Experiment gives bulk SnSe2 (P-3m1) a band gap of 1.02 eV. At the rev-vdW-DF2 level, a sheet of 1T-SnSe2 [P-3m1] (1 layer) shows a calculated band gap of 0.69 eV.